First-principles data

When spinel ZnNi<sub>2</sub>O<sub>4</sub> (AFM, alternating (001) planes) is calculated with revPBE (remark: doubtful: it includes the strain energy of another functional's geometry), the energy with respect to the ferromagnetically initialized state is 24.16 meV per Ni atom.
When ordered Sn<sub>0.75</sub>Si<sub>0.25</sub>O<sub>2</sub> [R-3] (biaxially strained by -1% in the (0001) plane) is calculated with optB88-vdW, the hole conductivity effective mass (directional harmonic mean) is 3.137 m0, the E<sub>strain</sub> is 3.240 meV/atom and the average in-plane stress (σ<sub>xx</sub> + σ<sub>yy</sub>)/2 (tensile > 0) is -4.967 GPa.
We ran PET-OMat-S (machine-learned potential) on HfZrMo<sub>4</sub>N<sub>6</sub> [P3m1] (biaxially strained by +1.6% in the (0001) plane) and found that its E<sub>strain</sub> is 6.743 meV/atom and its average in-plane stress (σ<sub>xx</sub> + σ<sub>yy</sub>)/2 (tensile > 0) is 6.030 GPa.
We ran DFT (PBE) on BaCaTi2O6 [Fm-3m] and found that its ν<sub>H</sub> is 0.239, its longitudinal acoustic velocity (polycrystalline average) is 7.936 km/s, its transverse elastic wave velocity in the polycrystal is 4.645 km/s and its Debye temperature derived from elastic moduli is 661.4 K.
When PtPdCo<sub>2</sub>Ge<sub>4</sub> [Pm] is calculated with PET-OMat-S (machine-learned potential), the cell volume per atom is 15.1 A^3/atom.
When Sr<sub>2</sub>TiNbO<sub>6</sub> [P4/mmm] is calculated with rVV10, the D(E) averaged from about 0.2 eV below to about 0.2 eV above E<sub>F</sub> is 0.196 states/eV per atom.
When Ge4Si [Imma] (-2% biaxial strain in the (010) plane) is calculated with Tersoff (force field), the E<sub>strain</sub> is 10.54 meV/atom and the average in-plane stress (σ<sub>xx</sub> + σ<sub>yy</sub>)/2 (tensile > 0) is -3.945 GPa.
We ran HSE06@PBE on an ultrathin sheet of SnBiInTe<sub>4</sub> (both in-plane lattice constants changed by +1.5%) (remark: doubtful) and found that its ionisation energy is 5.16 eV.